Simulation summary

With ωB97M-V//ωB97X-D3(BJ), we obtain for gaseous P(NHtBu)2 (name: bis(tert-butylamido)phosphorus) (remark: not checked against measurements) an adiabatic electron affinity of 0.64 eV.
With r2SCAN-D4//ωB97X-D3(BJ), we obtain for gaseous Mn(CF3)(CO)5 (name: pentacarbonyl(trifluoromethyl)manganese) (remark: not checked against measurements) an AEA to a weakly bound anionic complex of fragments of 1.25 eV and an anion VDE (anion is a weakly bound complex of fragments) of 3.19 eV.
Calculations on gaseous WCl3(OiPr)2 (name: trichlorodiisopropoxotungsten) with ωB97M-V//ωB97X-D3(BJ) (remark: not checked against measurements) yield an adiabatic electron affinity of 2.42 eV.
With ωB97M-V//ωB97X-D3(BJ), we obtain for gaseous V(NtBu)H2 (name: (tert-butylimido)dihydridovanadium) (remark: not checked against measurements) an adiabatic electron affinity of 1.67 eV.
With ωB97M-V//ωB97X-D3(BJ), we obtain for gaseous Mg(acac) (name: (acetylacetonato)magnesium) (remark: not checked against measurements) an adiabatic electron affinity of 0.65 eV.
Calculations on gaseous AsH(NEtMe)2 (name: bis(ethylmethylamino)arsine) with ωB97M-V//ωB97X-D3(BJ) (remark: not checked against measurements; the ion is at best metastable) yield an adiabatic electron affinity of -0.55 eV and an anion VDE of 1.06 eV.
Calculations on gaseous SiCpF2 (name: (cyclopentadienyl)difluorosilicon) with r2SCAN-D4//ωB97X-D3(BJ) (remark: not checked against measurements) yield an adiabatic electron affinity of 2.06 eV and an anion VDE of 2.80 eV.
Calculations on gaseous Ni(hfac) (name: (hexafluoroacetylacetonato)nickel) with ωB97M-V//ωB97X-D3(BJ) (remark: not checked against measurements; a ground state's spin is unsure) yield an adiabatic electron affinity of 1.44 eV.
With B2GP-PLYP-D3(BJ)//ωB97X-D3(BJ), we obtain for gaseous Co(allyl) (name: (allyl)cobalt) (remark: not checked against measurements; a ground state's spin is unsure; an electronic state is unsure; this method's vertical and adiabatic electronic energies are in an impossible order, so at least one is poor) an adiabatic electron affinity of 0.05 eV.